DFT results

GGA-PBE predicts that CsIr2AsP [I4mm, No. 107] has a net magnetic moment of 0.00 μB per atom.
r²SCAN gives Mo2CuAl5 [P-4m2] a net magnetic moment of 0.00 μB per atom.
r²SCAN+rVV10 predicts that NaDyCl4 [P2/c, No. 13] (remark: 4f moments left out) has a net magnetic moment of 0.00 μB per atom.
r²SCAN gives LaCuSn [P6_3/mmc, No. 194] a net magnetic moment of 0.00 μB per atom.
r²SCAN gives Np2CoSb3 [P4mm, No. 99] (remark: the magnetic order is undecided) a net magnetic moment of 0.00 μB per atom.
r²SCAN predicts that LaCuGe [P6_3/mmc, No. 194] has a net magnetic moment of 0.00 μB per atom.
r²SCAN predicts that K6Na4Ba2O7 [P-3m1, No. 164] has a net magnetic moment of 0.00 μB per atom.
r²SCAN+rVV10 gives BiIO6 [R3, No. 146] a net magnetic moment of 0.00 μB per atom.
r²SCAN predicts that ThFe2SiP [P4/mmm, No. 123] has a net magnetic moment of 0.00 μB per atom.
r²SCAN+rVV10 gives Hg3MoO6 [C2] a net magnetic moment of 0.00 μB per atom.
r²SCAN gives NiPtGa [C2/m] a net magnetic moment of 0.00 μB per atom.
r²SCAN gives YRhP [P2_13, No. 198] a net magnetic moment of 0.00 μB per atom.